## α-cristobalite SiO2(101) with 4.9 single silanols per nm², band of the O-H stretch of weakly hydrogen-bonded OH bonded to Si (one mode per cell) at the reacting site before the step O-Ru(EtCp)* + N2H4 → O-Ru(NHNH2)* + EtCpH (earlier: Ru(EtCp)(dmpd) binds at O-H and loses dmpd as Hdmpd; dmpd = 2,4-dimethylpentadienyl), 1.6 nm² cell
DFT (PBEsol) results
remark: not checked against measurements; another conformer than in r2SCAN+rVV10
IR intensity per cell from the dynamic dipole normal to the surface: 8.0 km/mol